DFT results

Within LAK on r2SCAN geometries, an O atom (bonded to 1 In, 1 Ga and 1 Zn; 3.60 Å from the defect) at an O vacancy holding one H (charge +1; as H on metal; the missing O was bonded to 1 In, 1 Ga and 1 Zn; nearest metals Zn at 1.9 Å, Ga at 2.0 Å, In at 2.2 Å, Ga at 2.6 Å and Ga at 2.9 Å) in am-InGaZnO₄ (remark: such values missed their lab check; a learned potential made the glass) is found to have a ¹⁷O C_Q of 3.71 MHz.